| crystal | symmetry | case | observed | method | remark | result |
|---|---|---|---|---|---|---|
| hexagonal Ca<sub>2</sub>RhZn<sub>3</sub> | P6<sub>3</sub>/mmc, hexagonal | - | - | r²SCAN | - | unit-cell parameter a 5.371 Å; c 8.961 Å; density 5.625 g cm⁻³; mean nearest-neighbor separation 2.795 Å; min. internuclear distance 2.600 Å |
| tetragonal Ta<sub>3</sub>VW<sub>4</sub> | P4/mmm, tetragonal | - | - | PET-OMAD-S (machine-learned potential) | - | min. optical phonon freq. at Γ (imag. as negative) 46.61 cm-1 |
| 4H-Ag | P63/mmc | (10-11) surface, 11.4 Å film | Ag (Fm-3m): mean surface energy = 1.14 J/m² (crystal-vapour) | CHGNet 0.3.0 (machine-learned potential) | - | γ<sub>surf</sub> 0.5 J/m^2 |
| monoclinic Cd<sub>2</sub>S<sub>2</sub>Se<sub>3</sub>TeZn<sub>4</sub> | C2, monoclinic | - | - | LDA | doubtful: it includes the strain energy of another functional's geometry | mixing energy relative to CdZn<sub>2</sub>STe<sub>2</sub> and CdZn<sub>2</sub>SSe<sub>2</sub> in the C222 structure 8.407 meV/atom |